DFT results

## amorphous InGaZnO<sub>4</sub> with an areal OH density of 6.9 groups/nm², reaction O-H* + O-SiH(NMe2)2* → (O)2SiH(NMe2)* + HNMe2 (later ligand exchange; following O-H* + SiH(NMe2)3 → O-SiH(NMe2)2* + HNMe2; the grafted Si is bonded to one O of the surface), 1.16 nm² surface cell
transition-state theory on rev-vdW-DF2//r2SCAN+rVV10 results
remark: r2SCAN+rVV10 missed its lab check on barriers; may be largely strain; one patch of a glass that a learned potential made
log₁₀ of the first-order rate constant for barrier crossing at 100 °C, in s⁻¹: -3.5
log₁₀ of the first-order rate constant for barrier crossing at 200 °C, in s⁻¹: 0.0
log₁₀ of the first-order rate constant for barrier crossing at 300 °C, in s⁻¹: 2.3
log₁₀ of the first-order rate constant for barrier crossing at 400 °C, in s⁻¹: 3.9

## non-crystalline Ga-Zn oxide of metal composition Ga:Zn = 1:5, Zn atom (bonded to 4 O; to 3 O without the defect; 3.63 Å from the defect) at an O vacancy holding one H (charge -1; as H on metal; the missing O was bonded to 4 Zn; nearest metals Zn at 1.8 Å, Zn at 1.8 Å, Zn at 2.2 Å, Zn at 2.7 Å and Zn at 3.3 Å)
r2SCAN meta-GGA results
remark: not checked against measurements; a learned potential made the glass; metals trap two of the electrons, and in HSE06 such forms are almost never as stable as charge +1; without the cell's charged background, about 0.2 eV higher per unit of positive charge; with the core hole its sign may differ
initial-state Zn 1s core-level binding energy shift relative to the Zn average in the defect-free film: 0.06 eV
initial-state chemical shift of the Zn 1s XPS binding energy from the same atom's defect-free value: -0.49 eV

## anatase (TiO<sub>2</sub>), copper atom occupying a titanium lattice site, charge -2, spin 1/2, about C2v symmetry, nucleus: Cu with 6 O at 1.95 to 2.32 Å, part of the defect and with the most spin
r2SCAN on HSE06 geometries results
site spin magnetisation (Voronoi-cell integration): 0.697 electrons

## Mo(PF<sub>2</sub>)<sub>2</sub>(PF<sub>3</sub>)<sub>3</sub>* dissociation into Mo(PF<sub>2</sub>)(PF<sub>3</sub>)<sub>3</sub>* and PF<sub>2</sub>* on Mo(110)
r2SCAN+rVV10//rev-vdW-DF2 results
remark: this method puts whole depositions too far uphill; a bond is so stretched that an adsorbate may be little more than its pieces
reaction energy for separately adsorbed reactants and products: -0.05 eV

## Si(100)-(2×1), with one F on each dimer atom, one impact of a neutral 25 eV Ar atom, incident along the normal, aimed at a point 0.1 Å from the middle of the widest gap between the top atoms, on a line that passes 1.89 Å from Si 1.2 Å below the top and 0.15 Å from Si 2.5 Å below the top, slab at 0 K, at the moment of the greatest force on the projectile
PBEsol on r2SCAN geometries results
remark: not checked against measurements; one trajectory, not a mean
potential energy V (zero for the slab at rest with the projectile far away): 13.04 eV

## gas-phase dissociative electron attachment e⁻ + borazine → H5B3N3 (SMILES [B]1NBNBN1) + H⁻
r2SCAN-D4//ωB97X-D3(BJ) results
remark: not checked against measurements
thermodynamic threshold energy at 0 K: 3.69 eV

## the gas-phase dissociation C2F5CH=CH2 → C2F5 + C2H3, parent molecule: 3,3,4,4,4-pentafluoro-1-butene
ωB97M-V//ωB97X-D3(BJ) results
remark: not checked against measurements
bond dissociation energy (BDE) at 0 K: 4.57 eV

## short-circuited TiN(111)/Hf<sub>0.5</sub>Zr<sub>0.5</sub>O<sub>2</sub>(001)/TiN(111) capacitor with a polar Pca2_1 film and Ti-terminated electrodes, 8 cation planes thick, ordered alloy, rock-salt TiN strained to fit the film, abrupt single-domain model, polarization counted from cubic fluorite, with 1/6 O removed for each outermost cation at its top interface, polarized away from the top interface
HSE06 band edges on the r2SCAN+rVV10 line-up results
remark: this method missed its lab check; the film became distorted at an interface
n-type SBH (polarization away from the interface): 1.24 eV
electron SBH at the interface on the head side of the polarization vector: 0.93 eV
depth of the valence-band maximum below the electrode Fermi level (P away from the interface): 4.50 eV
p-type SBH (polarization into the interface): 4.81 eV

## Ru (P6<sub>3</sub>/mmc, no. 194), (3-1-20)-oriented surface, vicinal surface without reconstruction, (10-10) terraces ending in two closely spaced planes, edge termination ranked second in stability by PBEsol, whose most undercoordinated atom is 5-coordinate Ru
RPBE on rescaled PBEsol geometries results
remark: not checked against measurements
γ<sub>surf</sub>: 3.1 J m⁻²

## one added water molecule (whole or as two hydroxyls) in amorphous In-Zn oxide (In:Zn = 5:1), at a site beside a void where it rests at charge 0 as two hydroxyls, with O bonded to In at 2.14 Å, In at 2.16 Å, and O bonded to In at 2.29 Å, In at 2.29 Å, In at 2.34 Å
HISS results
remark: a learned potential made the glass; not checked against measurements, and a related check on crystals missed; one site in one model; includes a lasting rearrangement of the glass
energy of the hydroxyl pair with respect to the undissociated molecule: -1.30 eV

## amorphous gallium zinc oxide (2:1 Ga:Zn) with one O replaced by N, charge +1, as N bonded to an O, with O bonded to Ga at 1.86 Å, Zn at 2.09 Å, and N bonded to Ga at 1.91 Å, Ga at 1.99 Å, Ga at 2.07 Å
r2SCAN meta-GGA results
remark: a learned potential made the glass
O–N bond distance: 1.515 Å
highest harmonic vibrational frequency of the defect atoms (host fixed): 839 cm-1
Bader effective charge of that O: -0.90 e
Bader effective charge of that N: -0.95 e

## α-quartz SiO<sub>2</sub> (P3<sub>2</sub>21, no. 154), sulfur–vacancy defect pair (S<sub>O</sub>–V<sub>Si</sub>), defect charge of 0
r2SCAN meta-GGA results
remark: such values missed their lab check
initial-state O 1s core-level shift ΔE<sub>B</sub> with respect to the perfect crystal for the atom at 1.5 Å from the defect centre: 1.51 eV
initial-state O 1s core-level shift ΔE<sub>B</sub> with respect to the perfect crystal for the atom at 1.8 Å from the defect centre: 1.64 eV
initial-state Si 2p core-level shift ΔE<sub>B</sub> with respect to the perfect crystal for the atom at 2.0 Å from the defect centre: 0.61 eV
initial-state O 1s core-level shift ΔE<sub>B</sub> with respect to the perfect crystal for the atom at 2.0 Å from the defect centre: -0.81 eV
initial-state O 1s core-level shift ΔE<sub>B</sub> with respect to the perfect crystal for the atom at 2.8 Å from the defect centre: -0.68 eV
initial-state O 1s core-level shift ΔE<sub>B</sub> with respect to the perfect crystal for the atom at 3.0 Å from the defect centre: -0.39 eV

## Zr2Rh (I4/mcm), r2SCAN structure
r2SCAN with spin–orbit coupling results
remark: the lattice has imaginary phonons at 295 K in one or more functionals
G/A (ballistic) across (001): 0.604 ×10¹⁵ S/m²
G/A (ballistic) across (100): 0.680 ×10¹⁵ S/m²
G/A (ballistic) across (110): 0.674 ×10¹⁵ S/m²
G/A (ballistic) across (101): 0.660 ×10¹⁵ S/m²
G/A (ballistic) across (111): 0.677 ×10¹⁵ S/m²

## wurtzite AlN alloyed with Er at 16.7% of the cation sites, no applied stress, one SQS realization with cell contents Al<sub>40</sub>Er<sub>8</sub>N<sub>48</sub>, uniformly poled (one domain)
HSE06 hybrid DFT results
remark: not checked against measurements
e33: 1.81 C/m2
e31: -0.72 C/m2
e15: -0.35 C/m2
effective piezoelectric stress coefficient e<sub>31</sub>,f of a clamped film: -1.47 C/m2

## rutile TiO<sub>2</sub> with 2 Ti replaced by Sc and 2 by Sb in a supercell of 8 formula units, lowest arrangement found, stress-free, space group C2/m, the ideal rutile cell's axes a ≤ b, single domain at 0 K and fixed strain
r2SCAN+rVV10 with PBEsol's Born charges and ε∞ results
remark: this method missed its lab check; undoped rutile TiO2 comes out much too soft
smallest eigenvalue of the static dielectric tensor: 31.8
intermediate principal value of the static permittivity tensor: 35.3
highest principal value of the static permittivity tensor: 59.2

## 78.6° [110] (0 0 1)/(-7 7 2) asymmetric tilt grain boundary in CsCl-type NiAl
r2SCAN + Landauer transport results
remark: this method missed its lab check on pure metals' clean boundaries
Sharvin-corrected specific resistance: 0.750 fΩ m²
⟨R⟩ for electrons impinging from the (0 0 1) grain: 41.2 %
⟨R⟩ for electrons impinging from the (-7 7 2) grain: 44.9 %
Landauer–Büttiker conductance per unit area: 0.5747 ×10¹⁵ S/m²